Calculated properties

ZnIrBa2N (space group #123), uniaxial strain ∥ [110]: -2% | MACE-MPA-0 (machine-learned potential) | strain energy per atom: 0.588 meV atom⁻¹ | uniaxial stress (+ tensile, − compressive): -0.349 GPa
ordered Mg0.2Cd0.4Hg0.4S (space group #160) | BEEF-vdW | computed E_gap: 0.52 eV
ordered Hf2.5Zr0.5GaN (space group #38), in the ZrV5Ga2N2 lattice | HSE | electronic density of states near the Fermi level (within about 0.2 eV): 0.435 states/eV per atom
Ga2InYN4 (space group #82) | r2SCAN+D3(BJ)-ATM | formation energy from the elements: -0.74 eV atom⁻¹
MoMgSe4 (space group #15), (010) in-plane biaxial strain of -3% | r2SCAN+rVV10 | longest Mo bond length in the first coordination shell: 2.803 Å | relative change in the (010) interplanar spacing: 3.822 %
TiKF5 (space group #71), in the KZrF5 lattice | GGA-PBEsol (remark: without LO-TO splitting) | highest phonon wavenumber at q = 0 (without LO–TO splitting): 648 1/cm
Mg6TeS5 (space group #8) | r2SCAN+D3(BJ) (remark: doubtful) | hole eff. mass (directional harmonic avg.): 0.812 m₀
H2InCl5 (space group #1) | HSE06+D3(BJ) | computed direct gap Eg,dir: 4.965 eV | hole eff. mass (directional harmonic avg.): 1.878 m₀